DFT results

When Be(Ga) in gallium nitride (GaN) (charge 0, spin 1/2, about C3v symmetry, nucleus: Ga with 4 N at 1.94 to 1.95 Å, 4.37 Å from the atom with the most spin, mean of 6 alike) is calculated with DFT-HSE06, the CQ(⁶⁹Ga) is 1.97 MHz, the EFG asymmetry parameter η is 0.56, the Voronoi spin population of the atom is 0.001 electrons and the integrated d spin density inside the atomic PAW sphere is 0.001 electrons.